First-principles data

Crystal & Symmetry & Case & Theory & Remark & Result \\
\hline
free-standing wurtzite (P6_3mc) AlN(101̄0) slab with 6 cation layers & - & 2×1 cell, with 1 H2O taken up on each face per 31 Å² cell & one-shot HSE06 on r2SCAN+rVV10 orbitals and geometries & not checked against measurements & E_rel (refs. bulk P63mc WZ and free H₂O, 0 K) 78.1 meV per cation \\
hexagonal cobalt metal & P6₃/mmc & phosphorus atoms randomly occupying cobalt lattice sites, 12.0 per 100 lattice sites, begun with parallel moments & LDA on PBEsol geometries & - & mean absolute value of the on-site magnetic moments mi 1.07 μ_B; maximum absolute atomic magnetic moment 1.54 μ_B \\
aqueous equilibrium [CoCl4(H2O)2]⁻ ⇌ [CoCl4(OH)]²⁻ + H2O + H⁺ & - & - & ωB97M-V/SMD//B3LYP-D4 with no outer waters and a literature proton hydration energy & this method missed its lab check; the method's mean absolute error on like measurements is 4.1 log units; a closed shell was kept, though an open one is lower; a structure keeps a stray imaginary mode & pKa value at 25 °C 5.2; standard reaction Gibbs energy at 25 °C 29.7 kJ/mol \\
an O vacancy holding two H in amorphous InGaZnO4 & - & mean over sites & HISS & a learned potential made the glass; not checked against measurements & smallest single-jump barrier from two H on metal atoms to one on a metal and one in an OH group in the 0 charge state 1.59 eV; Ea,min of a single metal-to-metal H hop, q = 0 0.83 eV \\
amorphous SiO2 with 4.1 OH per nm² & - & etch step (*O)2SiCl2 + HCl(g) → (*O)SiCl3 + *OH (HCl breaking the Si-O back bond; once the site has reacted with 1 HCl), at the Si that starts bonded to O at 1.60, O at 1.61, Cl at 2.03 and Cl at 2.04 Å, whose 1.61 Å bond breaks, 1.45 nm² cell & transition-state theory on rev-vdW-DF2//r2SCAN+rVV10 & r2SCAN+rVV10 missed its lab check on barriers; one patch of a glass that a learned potential made; one site of one small amorphous model; the surface is metastable, as it has a lower form & log10 of the rate of passage through the TS in s⁻¹ per free site from the gas-phase reactant at 1 Torr and 25 °C -13.5; log10 of the rate of passage through the TS in s⁻¹ per free site from the gas-phase reactant at 1 Torr and 250 °C -6.8; log10 of the rate of passage through the TS in s⁻¹ per free site from the gas-phase reactant at 1 Torr and 600 °C -3.2; log10 k (k in s⁻¹, reaction from the adsorbed state, 25 °C) -9.9; log10 k (k in s⁻¹, reaction from the adsorbed state, 250 °C) -0.7; log10 k (k in s⁻¹, reaction from the adsorbed state, 600 °C) 4.2 \\
polar orthorhombic (Pca21) Hf0.5Zr0.5O2 with N on 1.56% of the anion sites and F on 1.56% of the anion sites & - & stress-free, one quasi-random Hf16Zr16O62NF cell, single domain, axis 1 the long one and 3 along the polarization as counted from fluorite & r2SCAN+rVV10 & - & clamped-ion piezoelectric coefficient e33 0.62 C m⁻²; e33, ionic part -2.00 C m⁻²; frozen-ion elastic constant C33 439 GPa \\
amorphous indium gallium oxide (In:Ga = 1:1 in atomic ratio) with interstitial hydrogen & - & 180-atom sample no. 5 & HISS + transition-state theory with r2SCAN prefactors & a learned potential made the glass; the activation energy is too high, to judge by measurements; the highest saddle's energy is only estimated & log10 of the defect diffusivity in cm²/s, charge +1, 100 °C -20.9; log10 of the defect diffusivity in cm²/s, charge +1, 200 °C -16.6; log10 of the defect diffusivity in cm²/s, charge +1, 300 °C -13.8; log10 of the defect diffusivity in cm²/s, charge +1, 400 °C -11.8 \\
H2S adsorbed on bare tetragonal SrTiO3(001), TiO2-ended & - & coverage 0.83 per nm², intact & rev-vdW-DF2//r2SCAN+rVV10 & not checked against measurements; the real surface's reconstruction is left out & adsorption energy (negative if bound) -0.60 eV \\